Task: estimate the ωB97X-D3(BJ) result for gaseous MnCp(CO)(CNMe)⁺ (sextet, cation of: carbonyl(cyclopentadienyl)(methyl isocyanide)manganese) (remark: a ground state's spin is unsure).
Answer: Hirshfeld spin population on the carbonyl ligand 0.07 and Hirshfeld spin population on the methyl isocyanide ligand 0.10